## initially bare GaAs(110), after adsorbing 0.7 HF per nm², 1.35 nm² cell
r2SCAN+rVV10 results
remark: from a provisional projection
mean H-As ICOHP (added H bonded to 1 As): -6.03 eV
mean H-As bond order ICOBI (added H bonded to 1 As): 0.95